First-principles data

GaP (F-43m) with Mg on 3.12% of the Ga sites (7.7×10²⁰ cm⁻³) (periodic array of neutral dopants, at the undoped r2SCAN lattice, no spin-orbit coupling) was studied in HSE06 on r²SCAN geometries (remark: not checked against measurements), where its dopant scattering potential for holes (rms matrix element times cell volume, between states 0.58 Å⁻¹ apart and 0.27 eV from the band edge) equals 46 eV Å³.
GaSb:Si (F-43m, N_Si = 5.5×10²⁰ cm⁻³, 3.12% of Sb sites) (periodic array of neutral dopants, at the undoped r2SCAN+rVV10 lattice, no spin-orbit coupling) was studied in LAK on r²SCAN geometries (remark: not checked against measurements), where its dopant scattering potential for holes (rms matrix element times cell volume, between states 0.52 Å⁻¹ apart and 0.30 eV from the band edge) equals 25 eV Å³.
AlAs:Be (F-43m, N_Be = 6.8×10²⁰ cm⁻³, 3.12% of Al sites) (periodic array of neutral dopants, at the undoped r2SCAN lattice, no spin-orbit coupling) was studied in HSE06 on r²SCAN geometries (remark: not checked against measurements), where its dopant scattering potential for holes (rms matrix element times cell volume, between states 0.55 Å⁻¹ apart and 0.17 eV from the band edge) equals 29 eV Å³.